First-principles data

crystal & space group & method & result \\
\hline
Sb$_2$Te & Cmcm, No. 63 & r2SCAN+rVV10 & width of the hyperbolic frequency range 0.00 eV; mean imaginary dielectric constant ε₂ due to interband transitions at wavelengths of 800 to 2500 nm 76 \\
CaSb$_2$O$_4$ & P4$_2$/mbc, No. 135 & DFT (r2SCAN) & EFG tensor eigenvalue V$_{zz}$ for Ca -3.21 ×10²¹ V/m²; η$_Q$(Ca) 0.43; absolute value of the nuclear quadrupole coupling constant of calcium 3.16 MHz; highest ν$_{NQR}$(Ca) 0.665 MHz; EFG tensor eigenvalue V$_{zz}$ for Sb -38.9 ×10²¹ V/m²; η$_Q$(Sb) 0.10 \\
HgMo(SO$_4$)$_2$ & R$\bar{3}$, No. 148 & r2SCAN+U & E above hull 25 meV atom⁻¹; D$_{calc}$ 4.97 g/cm³; formation enthalpy with spin-orbit coupling -1.445 eV per atom \\
La3Cu2Zn2Si4 & Immm & DFT (r2SCAN) & imaginary part of the interband dielectric function at 3 eV 16; imaginary part of the interband dielectric function at 5 eV 8.6 \\
Y$_2$NiRh$_4$As$_3$ & P$\bar{4}$m2, No. 115 & DFT (r2SCAN) & Ni atomic magnetic moment μ(Ni) 0.59 μB \\
Mg$_2$Ni$_2$AgZn$_5$ & P4/mbm, No. 127 & DFT (r2SCAN) & DOS(E$_F$) 0.38 per eV per atom \\
Sc$_6$Au$_2$CO & Fm$\bar{3}$m, No. 225 & DFT (r2SCAN) & plasma frequency 2.16 eV; r.m.s. Fermi speed 1.47 ×10⁵ m/s; resistivity–mean free path product (ρλ) 21.7 ×10⁻¹⁶ Ω m²; current spin polarisation P -7 % \\
GdTl & P4/mmm & DFT (r2SCAN) & shear modulus of elasticity 23.0 GPa; Young's modulus 60.9 GPa; Poisson's ratio 0.32; D$_{calc}$ 11 g/cm³; K 56.9 GPa; universal anisotropy index (5G_V/G$_R$ + K$_V$/K$_R$ − 6) 2.4 \\
Mg$_6$ZnCrO$_8$ & P4/mmm, No. 123 & r2SCAN+U & cell volume per atom 10 A^3/atom \\
MoCl$_5$ & P$\bar{1}$, No. 2 & r2SCAN+U+rVV10 & electron effective mass along an axis tilted 16 degrees from [1$\bar{1}$0] 1.5 m0; electron effective mass along an axis tilted 12 degrees from [10$\bar{1}$] 4.2 m0; electron effective mass along an axis tilted 26 degrees from [111] 13 m0 \\
LiBa$_3$IrO$_6$ & C2/c, No. 15 & DFT (r2SCAN) & average Bader volume per Li atom 3.6 Å³; average Bader volume per Ba atom 23.0 Å³; average Bader volume per Ir atom 11.2 Å³; average Bader volume per O atom 14.5 Å³ \\
TaNi2TeSe & Pnma & r2SCAN+rVV10 & plasma frequency 2.81 eV; r.m.s. Fermi speed 3.22 ×10⁵ m/s; resistivity–mean free path product (ρλ) 21.7 ×10⁻¹⁶ Ω m²; ω$_p$,min 0.57 eV; ħω_p (max) 3.46 eV; ρ$_{0λ}$ along the best axis 14.3 ×10⁻¹⁶ Ω m² \\
C$_7$H$_{14}$N$_4$O$_5$S & P1, No. 1 & r2SCAN+rVV10 & bulk modulus 25 GPa \\
Ni8ZnSn2 & Immm & DFT (r2SCAN) & Bader partial charge averaged over Ni sites -0.16 e; Bader partial charge averaged over Zn sites 0.27 e; Bader partial charge averaged over Sn sites 0.51 e \\
Rb$_3$TaPo$_2$S$_2$ & Fmm2, No. 42 & hybrid DFT (HSE06) & calculated band gap 2.2 eV \\
C$_{16}$H$_{13}$NO$_5$ & P$\bar{1}$, No. 2 & r2SCAN+rVV10 & n-type DOS effective mass 4.8 m0; CB effective density of states at 300 K 2.7e+20 per cm³; splitting between the lowest and second-lowest conduction bands 0.05 eV; m$_h$ 8.5 m0; m$_{dh}$* 8.3 m0; effective density of states in the valence band at 300 K 6e+20 per cm³ \\
ordered Rb$_{1.5}$K$_{0.5}$WS$_4$ & P$\bar{3}$m1, No. 164 & r2SCAN+rVV10 & cohesive energy E$_c$ including the spin-orbit interaction 4.22 eV per atom \\
CaNi$_4$AsP$_2$ & P4/mmm, No. 123 & DFT (r2SCAN) & C$_{abs}$/V of a small sphere in water (400–700 nm) 20 μm²/μm³; C$_{abs}$/V of a small sphere in water (700–1350 nm) 9.0 μm²/μm³ \\
FeNi$_3$ & P$\bar{6}$m2, No. 187 & DFT (r2SCAN) & C$_{abs}$/V of a small sphere in water (400–700 nm) 14 μm²/μm³; C$_{abs}$/V of a small sphere in water (700–1350 nm) 3.5 μm²/μm³ \\
Zr$_6$CN & P$\bar{3}$1c, No. 163 & DFT (r2SCAN) & occupation n_4d per Zr atom 2.9; occupied Zr 4d band center relative to the Fermi level -1.53 eV; occupation n_2p per C atom 3.3; occupied C 2p band center relative to the Fermi level -2.91 eV; occupation n_2p per N atom 4.1; occupied N 2p band center relative to the Fermi level -4.57 eV \\
AcOsSi$_2$ & P2$_1$/m, No. 11 & DFT (r2SCAN) & average Bader volume per Ac atom 23.7 Å³; average Bader volume per Os atom 23.3 Å³; average Bader volume per Si atom 17.4 Å³ \\
Y$_3$IrSi$_2$ & Pnma, No. 62 & DFT (r2SCAN) & plasma frequency 1.92 eV; r.m.s. Fermi speed 2.56 ×10⁵ m/s; resistivity–mean free path product (ρλ) 36.5 ×10⁻¹⁶ Ω m²; ω$_p$,min 1.12 eV; ħω_p (max) 2.91 eV; ρ$_{0λ}$ along the best axis 16.5 ×10⁻¹⁶ Ω m² \\
Li$_4$Fe$_2$SiO$_7$ & P$\bar{1}$, No. 2 & r2SCAN+U & E above hull 68 meV atom⁻¹; D$_{calc}$ 3.95 g/cm³ \\
InGaCrF$_6$ & C2, No. 5 & r2SCAN+U & Cr atomic magnetic moment μ(Cr) 3.14 μB \\